DFT results

r2SCAN+rVV10 predicts that ZnIn4SeS4 [R3m, rhombohedral] has a mass per unit volume of 4.70 g/cm³, an energy above the convex hull of competing phases of 81 meV per atom and a cohesive energy per atom of 3.40 eV/atom.

r2SCAN with the coupling to phonons predicts that SrCd2Si2 [I4/mmm, tetragonal] has an electronic heat capacity coefficient γel (r2SCAN functional) of 2.77 mJ/(mol K²).

DFT-r2SCAN gives Li2TiWO6 [R3, rhombohedral] a mass per unit volume of 5.68 g/cm³, an energy above the convex hull of competing phases of 11 meV per atom and a cohesive energy per atom of 5.97 eV/atom.

DFT-r2SCAN gives KLaS2 [P63/mmc] a high-frequency dielectric constant ε∞ of 4.38.

DFT-r2SCAN gives Ca2HfTiO6 [R3, rhombohedral] (non-spin-polarized) a mass per unit volume of 5.50 g/cm³ and a cohesive energy per atom of 6.75 eV/atom.

DFT-HSE06 gives sodium fluoborate [I41/a, tetragonal] a theoretical energy band gap of 10.5 eV.

DFT-r2SCAN gives WMoC2 [P-6m2] a net magnetic moment μ of 0.0 μB/atom.

r2SCAN, for the best-conducting or the mean polarisation predicts that SrPt2Al2 [P4/nmm, tetragonal] has an Epl of the lowest plasmon mode (best-conducting or average polarization) of 12.09 eV.